Simulation summary

Crystal & Symmetry & Theory & Remark & Result \\
\hline
cubic TaNi$_{3}$Se$_{4}$ & P$\bar{4}$3m & r²SCAN & - & single-crystal elastic constant C11 84.8 GPa; single-crystal elastic constant C12 24.1 GPa; single-crystal elastic constant C44 13.4 GPa \\
tetragonal Nb$_{2}$NiAu & P4/mmm & r²SCAN & - & modulus of the Ni atomic spin moment with SO coupling 0.45 μ_B \\
tetragonal SbAs$_{2}$P & P4mm & r²SCAN & - & As–P nearest-neighbor distance 2.34 angstrom; Sb–As nearest-neighbor distance 2.65 angstrom \\
orthorhombic BaCdScF$_{7}$ & Cmcm & r²SCAN & - & Sc-site V$_{zz}$ 0.79 ×10²¹ V/m²; EFG asymmetry parameter η at the Sc site 0.92; Sc quadrupolar coupling constant C$_{Q}$ (absolute value) 4.18 MHz; max. NQR freq. (Sc) 0.814 MHz \\
hexagonal MgNi$_{2}$In & P6$_{3}$/mmc & r²SCAN & - & unscreened free-electron (Drude) plasma energy 5.60 eV; unscreened plasma energy (minimum over polarisation directions) 5.18 eV; lowest volume plasmon energy E$_{p}$ 13.14 eV; plasmonic FOM (−Re ε/Im ε) at 633 nm 0.41; absorptance averaged over the solar spectrum in the opaque limit 39 %; visible light transmission (VLT) through a 10 nm film 39 % \\
monoclinic HfTi$_{2}$Ni$_{4}$As$_{4}$ & Pm & r²SCAN & - & DOS at E$_{F}$ with SOC 0.23 per eV per atom \\
rhombohedral Ba$_{6}$IrCu & R$\bar{3}$ & r²SCAN & metallic, and in good metals electrons carry most of the heat & ratio of bulk modulus to shear modulus 1.81; v$_{l}$ 2.17 km s⁻¹; speed of sound (transverse waves) 1.22 km s⁻¹; Debye sound velocity v$_{D}$ 1.36 km s⁻¹; Debye temperature 110 K; minimum phonon thermal conductivity 0.19 W/m-K \\
La5Cu4As4O4Cl2 & I4/mmm & r²SCAN & - & real part of the dielectric function at 633 nm 16; Im(ε) at 633 nm 16 \\
Mg15In & P-6m2 & r²SCAN & - & heat of formation -0.03 eV per atom \\
monoclinic Bi$_{2}$CoTiO$_{6}$ & P2$_{1}$/c & r2SCAN+U & - & hole effective mass at 5° from the a* axis 1.2 mₑ; m$_{h}$* along b 2.3 mₑ; m$_{h}$ at 5° to [001] 3.0 mₑ \\
tetragonal Sr$_{2}$Pd$_{3}$ZnSn$_{4}$ & P$\bar{4}$m2 & r²SCAN & - & resistivity × MFP, worst axis 27.2 ×10⁻¹⁶ Ω m² \\
cubic MgIrSn & F$\bar{4}$3m & r²SCAN & - & iridium 5d density of states at the Fermi energy per eV per iridium atom 0.58; tin 5s density of states at the Fermi energy per eV per tin atom 0.068; tin 5p density of states at the Fermi energy per eV per tin atom 0.58 \\
monoclinic Mn$_{2}$Pd$_{8}$In & C2/m & r²SCAN & - & N(E$_{F}$) 0.30 per eV per atom \\
Li2TlGaSe4 & I-4 & r2SCAN+rVV10 & - & single-crystal elastic constant C11 48.0 GPa; single-crystal elastic constant C12 27.2 GPa; single-crystal elastic constant C13 32.4 GPa; single-crystal elastic constant C33 52.1 GPa; single-crystal elastic constant C44 23.4 GPa; single-crystal elastic constant C66 19.1 GPa \\
orthorhombic Li$_{2}$MgN$_{2}$H$_{2}$ & Pbcn & r²SCAN & - & N 2p orbital occupancy per atom 4.8; occupied N 2p band centre relative to the VBM -2.00 eV; H 1s orbital occupancy per atom 0.3; occupied H 1s band centre relative to the VBM -4.74 eV \\
rhombohedral Sn$_{3}$Sb$_{4}$ & R$\bar{3}$m & r2SCAN+rVV10 & - & width of the hyperbolic frequency range 0.00 eV; average interband dielectric loss factor ε″ over the 800–2500 nm band 125 \\